First-principles data

## tetragonal Ag9Al2Sn [P4/mmm], neutral V_Ag (site 1 of 4), relative to the pure elements, supercell of 24 atoms
DFT-r2SCAN results
formation energy: 0.60 eV